Calculated properties

## monoclinic zirconium oxide, F_O-N_O, charge +1, spin 1/2, on the O site with 3 Zr at a mean 2.09 Å and the O site with 3 Zr at a mean 2.09 Å, about C1 symmetry, nucleus: Zr with 6 O at 2.06 to 2.30 Å and 1 N at 2.15 Å, 2.15 Å from the atom with the most spin
DD-PBE0 on HSE06 geometries results
remark: this charge is never the stable one; the isotropic part is numerically unsure by about 3 MHz; the isotropic part lacks core polarization
isotropic ⁹¹Zr hyperfine coupling a: 13.2 MHz

## hafnium zirconate (HfZrO4) in Pc, Rh_Hf center, polar orthorhombic phase, Hf and Zr in alternate (001) planes, charge +1, spin 1, about C1 symmetry, nucleus: Zr with 7 O at 2.06 to 2.28 Å, 3.64 Å from the atom with the most spin
r²SCAN on HSE06 geometries results
remark: hardly checked against measurements for such a metal; the isotropic part is numerically unsure by about 3 MHz; the isotropic part lacks core polarization; in a test radical the isotropic part was over 25% off the all-electron value
isotropic ⁹¹Zr hyperfine coupling a: -5.04 MHz